Calculated properties

Ti₂TaGe₂ (space group P4/mbm), (1 1 1) face by r2SCAN => work function 4.32 eV
MnCoSi₂ (space group P2₁), (2 0 -1) face by r2SCAN => work function 4.47 eV
Mn₂VAl (space group Fm-3m), (2 1 0) face by r2SCAN => work function 4.03 eV
Sc₅MgCo₄ (space group R-3m), (0001) face by r2SCAN => work function 3.07 eV
Sc₂Zr (space group C2/m), (4 0 1) face by r2SCAN => work function 3.18 eV
C14 TiMn₂, (21-30) face by r2SCAN => work function 3.84 eV
MoPd₈ (space group I4/mmm), (1 1 0) face by r2SCAN => work function 4.79 eV
TiSb2 (space group I4/mcm), (211) surface by r2SCAN => work function 4.42 eV
Ti₂Mn₃Ge (space group P6₃/mmc), (10-10) face by r2SCAN => work function 4.41 eV
Ag₆CdF₁₂ (space group R-3), (01-12) face by r2SCAN => work function 6.73 eV
C54 TiSi₂ (space group Fddd), (0 0 1) face by r2SCAN => work function 3.61 eV [measured: TiSi2 (Fddd): work function = 4 eV (approximate mid-value of reported values)]
gamma′-Cu₃Al, (1 0 2) face by r2SCAN => work function 4.77 eV
CaRh₃B₂ (space group P6/mmm), (10-11) face by r2SCAN => work function 3.75 eV
Mn₃Al₅ (space group I4/mmm), (1 1 6) face by r2SCAN => work function 4.44 eV
FeBe₃ (space group Pm-3m), (1 1 0) face by r2SCAN => work function 4.63 eV
Zr₂Ga (space group I4/mcm), (2 1 1) face by r2SCAN => work function 4.05 eV